Simulation summary

Compound, Symmetry, System, Theory, Remark, Formation energy [eV]
rhombohedral Ca2RuZn3, R-3m, "neutral interstitial hydrogen, vs. pure elements, 24 atoms/cell", HSE06, doubtful: it includes the strain energy of another functional's geometry, -0.28
Ti2Ru2NiAl, P3m1, "neutral Ru vacancy (next to 2 Al, 3 Ni, 3 Ru and 6 Ti), 36-atom cell, from the pure elements", r2SCAN, -, 2.09
hexagonal ZrFe6P4, P-6m2, "neutral antisite iron on the phosphorus sublattice (9-fold site), vs. pure elements, 33 atoms/cell", PBEsol, -, 3.66
tetragonal Ru4IrNiAl6, P4mm, "neutral vacancy on the aluminum sublattice (site 5 of 6), vs. pure elements, 48 atoms/cell", r2SCAN, -, 4.75
trigonal Mg3Y3RhCuZn, P3, "neutral antisite rhodium on the magnesium sublattice, vs. pure elements, 27 atoms/cell", r²SCAN+SOC, doubtful: it includes the strain energy of another functional's geometry, -0.47
hexagonal Mg3Y3CuZnAl, P-6, "neutral vacancy on the yttrium sublattice, vs. pure elements, 27 atoms/cell", PBEsol, -, 2.64
trigonal In5GaP6, P3m1, "neutral vacancy on the indium sublattice (site 3 of 5), vs. pure elements, 36 atoms/cell", PBEsol, doubtful, 4.09
tetragonal ZrCd, P4/nmm, "neutral antisite cadmium on the zirconium sublattice, supercell size: 36 atoms, chemical potential limit: Cd-rich", MS-B86bl, doubtful: it includes the strain energy of another functional's geometry, 0.01
triclinic La3In3Ga, P-1, "neutral interstitial nitrogen, vs. pure elements, 28 atoms/cell", r2SCAN, -, -1.81
triclinic Ga3Al2PAs4, P1, "neutral vacancy on the arsenic sublattice (site 1 of 4), vs. pure elements, 30 atoms/cell", PET-OMat-S+D3(BJ) (machine-learned potential), -, 3.51
orthorhombic LaAuS2, Pbcm, "neutral sulfur interstitial, vs. pure elements, 32 atoms/cell", r²SCAN+D3(BJ)-ATM, -, 1.24
Sc8CS4, R-3m, "neutral Ar interstitial, 26-atom cell, from the pure elements", MACE-MPA-0 (machine-learned potential), -, -0.85
orthorhombic WPt5, Cmmm, "neutral vacancy on the platinum sublattice (site 1 of 3), supercell size: 36 atoms, chemical potential limit: Pt-rich", PBEsol, -, 1.17
monoclinic CaMg8Rh4, C2/m, "neutral vacancy on the magnesium sublattice (next to 6 Mg and 4 Rh), vs. pure elements, 26 atoms/cell", HSE06, doubtful: it includes the strain energy of another functional's geometry, 1.84
monoclinic Mg3InAlN4, Cc, "neutral vacancy on the nitrogen sublattice (next to 2 Al and 3 Mg), vs. pure elements, 36 atoms/cell", revTPSS, doubtful: it includes the strain energy of another functional's geometry, 4.21
Zr2Pd2Cu2GaAl, P-4m2, "neutral Cu vacancy, 32-atom cell, from the pure elements", r²SCAN+D3(BJ), -, 0.50
Al4HfZr2C6, R-3m, "neutral C vacancy (next to 3 Al and 3 Zr), 52-atom cell, from the pure elements", r2SCAN, -, 1.19
monoclinic SrZrGeO5, C2/c, "neutral vacancy on the oxygen sublattice (site 1 of 3), vs. pure elements, 32 atoms/cell", r²SCAN+D3(BJ), doubtful: it includes the strain energy of another functional's geometry, 7.34
tetragonal Ir4Pt5, I4/mmm, "neutral vacancy on the platinum sublattice (next to 4 Ir and 8 Pt), supercell size: 27 atoms, chemical potential limit: Ir-rich", HSE06, doubtful: it includes the strain energy of another functional's geometry, 1.22
monoclinic Hf2Zr5NbN8, P2/m, "neutral vacancy on the nitrogen sublattice (next to 2 Hf and 4 Zr), vs. pure elements, 32 atoms/cell", BEEF-vdW, doubtful: it includes the strain energy of another functional's geometry, 3.15
YbRh2Si2, I4/mmm, "neutral Si vacancy, 25-atom cell, from the pure elements", OFR2, doubtful: it includes the strain energy of another functional's geometry, 3.47
TiPt3S8, P-3m1, "neutral S vacancy (site 2 of 4), 48-atom cell, from the pure elements", MS0, doubtful: it includes the strain energy of another functional's geometry, 1.96
tetragonal CaMg6VO8, P4/mmm, "neutral antisite vanadium on the magnesium sublattice (site 2 of 3), vs. pure elements, 32 atoms/cell", SCAN+rVV10, doubtful: it includes the strain energy of another functional's geometry, 1.61
rhombohedral HfTi6Sn4, R-3m, "neutral antisite titanium on the hafnium sublattice, vs. pure elements, 44 atoms/cell", r²SCAN-L, doubtful: it includes the strain energy of another functional's geometry, 0.38